compound & space group & system & functional & γ$_{surf}$ [J/m²] \\
\hline
YPd$_4$Au$_3$ & No. 51 & (100) surface plane & r2SCAN & 1.22 \\